First-principles data

* YGa2 (P6/mmm): derived from the RPA on formation and cohesion (on r²SCAN's orbitals) RPA formation energy of the compound per Ga atom -1.11 eV